RPBE//rev-vdW-DF2 run on reaction Mo(PhEt)2* → Mo(PhEt)* + PhEt* on Mo(110), PhEt: ethylbenzene (remark: the path may rise further; only an estimate, as no saddle converged) finished: E_a,app (from the gas-phase reactant) = 1.34 eV
rev-vdW-DF2 run on N2H4(ad) → NH2NH(ad) + H(ad) on EtCp/Ru(0001) (EtCp precoverage 1.3 × 10¹⁴ cm⁻²), 1.59 nm² cell (remark: this method missed its lab check on clean surfaces' barriers; any barrier to entering the layer is left out) finished: E_a,app (from the gas-phase reactant) = -0.58 eV